Calculated properties

formula; space group; system; theory; remark; result
Ta2Ir2Al; P4/mbm, No. 127; in the Ta2Co2Al lattice; LDA; -; density of states within about 0.2 eV of the Fermi level 0.483 states/eV per atom
WPt3S8; C2/m; -; MACE-MPA-0 (machine-learned potential); doubtful: it includes the strain energy of another functional's geometry; formation energy -0.30 eV/atom
CuZnO2; P3m1, No. 156; +1% axial strain in the [1-100] direction; GGA-PBEsol; -; volume 11.5 Å³/atom
Tl2RhF6; Fm-3m, No. 225; -1% axial strain in the [110] direction; PET-OMat-S (machine-learned potential); -; "energy relative to the unstrained cell 0.059 meV/atom; uniaxial stress, positive in tension -0.111 GPa"